Q: What does r2SCAN+rVV10 give for the (001) surface of Ta4N5 (space group I4/m)?
A: The surface energy γ is 1.84 J m⁻².

Task: estimate the GGA-PBEsol result for YZrRu2(102) (space group P4/mmm).
Answer: surface energy γ 2.08 J m⁻²

Q: What does r2SCAN+rVV10 give for TbSbTe3(0001) (space group R3m)?
A: The surface energy γ is 0.19 J m⁻².

Task: estimate the r²SCAN result for PrNi3Sb2 (space group C2/m).
Answer: crystal density 8.57 g/cm^3, E_hull (compound itself excluded from the hull) 29 meV atom⁻¹ and DOS at the Fermi level 0.61 per eV per atom

Task: estimate the r2SCAN+U result for CuCrTeO6(010) (space group Pnn2).
Answer: work function Φ 6.74 eV

Task: estimate the RPBE result for Er2Pd5Au5(311) (space group C2/m).
Answer: surface energy γ 0.84 J m⁻²

Q: What does RPBE give for ZrZnGa2(111) (space group P4/mmm) (remark: on (111), next to Zr)?
A: The DFT-RPBE H2 dissociation barrier starting from the gas-phase molecule is 0.31 eV, the RPBE energy barrier for H2 dissociation from the molecularly adsorbed state is 0.59 eV and the RPBE transition-state energy for H2 dissociation is 0.31 eV.

Q: What does scattering in proportion to the density of states in r2SCAN with spin-orbit coupling give for FeSbSe (space group P21/c) (temperature: 300, doping: 20)?
A: The n-type Seebeck coefficient S (n = 10²⁰ cm⁻³, T = 300 K, scattering rate ∝ DOS) is -308 μV/K and the thermoelectric power for 10²⁰ holes/cm³ at 300 K in the DOS scattering model is 139 μV/K.

Task: estimate the r²SCAN result for hexagonal FeInO3 (space group P63/mmc).
Answer: maximum local magnetic moment 3.68 Bohr magnetons, magnetisation μ0M 0.00 T and energy advantage of parallel spin alignment over the best alternative arrangement -272 meV per magnetic atom

Task: estimate the the study of doping limits (r2SCAN, against HSE06's band edges) result for moissanite-6H (silicon carbide).
Answer: n-type pinning energy below the CBM -1.55 eV and p-type Fermi-level pinning energy above the valence-band maximum -0.63 eV

Task: estimate the r²SCAN result for cerium disilicate (space group P21/c).
Answer: bulk modulus B 86 GPa

Task: estimate the r2SCAN+rVV10 result for ordered Hf2In2.5Al0.5 (space group C2/m) (NM calculation).
Answer: ΔEf -0.24 eV/atom

Task: estimate the r2SCAN+DMFT at 600 K with a fixed double counting, paramagnetic result for WCo7 (space group P-6m2) (double counting: fixed, kelvin: 600).
Answer: charge gap of the paramagnetic DMFT solution 0.0 eV

Q: What does r²SCAN give for Hf3TiC4 (space group Pm-3m)?
A: The V/N is 12.0 Å3/atom.

Q: What does r²SCAN give for Ir3S8 (space group R-3)?
A: The calculated minimum direct band gap is 0.27 eV.

Task: estimate the r2SCAN+rVV10 result for ordered Mg0.75Cd0.25Te (space group P-4m2).
Answer: bulk modulus B 40 GPa

Q: What does r²SCAN give for Zr27PTe26 (space group P-6m2)?
A: The ΔEf is -1.05 eV/atom.

Task: estimate the r2SCAN+rVV10 result for Ba2MnSe3 (space group Pnma).
Answer: shear modulus G 24 GPa and Young's modulus 60 GPa

Q: What does r2SCAN+rVV10 give for LiGaGe (space group P63mc)?
A: The elongation of the equilibrium morphology is 1.05, the flatness of the equilibrium crystal habit is 1, the area fraction of the dominant facet family in the Wulff shape is 24 %, the surface energy weighted by Wulff facet area fractions is 0.96 J m⁻², the formation energy at a particle size of 5 nm is -0.192 eV/atom and the equilibrium crystal shape (ECS) sphericity Ψ is 0.95.

Task: estimate the r²SCAN result for the (001) surface of Cu2MgSiSeS3 (space group Cm) (remark: may be polar).
Answer: surface energy γ 1.09 J m⁻²

Task: estimate the a search for surface states (r2SCAN) result for barium metaniobate (space group Pmma) (remark: may differ on a face or cut of like energy; the crystal distorts in a learned potential).
Answer: calculated band gap narrowing due to unoccupied surface states 0.00 eV, calculated energy by which filled surface states extend into the bandgap 0.00 eV and calculated portion of the bandgap spanned by surface states 0.00 eV

Task: estimate the r²SCAN result for Lu7Nb8MoC16 (space group P-1).
Answer: shear modulus G 179 GPa and Young's modulus 427 GPa

Q: What does r2SCAN+rVV10 give for AgCuCdSiSe4 (space group I-4)?
A: The area fraction of the dominant facet family in the Wulff shape is 64 %, the flatness of the equilibrium crystal habit is 1, the elongation of the equilibrium morphology is 1.15, the equilibrium crystal shape (ECS) sphericity Ψ is 0.93 and the formation energy at a particle size of 5 nm is -0.342 eV/atom.

Q: What does PET-MAD give for the (10-10) surface of Ta5Al3B (space group P63/mcm)?
A: The ΔE_ads of undissociated H2O (relaxed and computed with an ML potential) is -0.72 eV.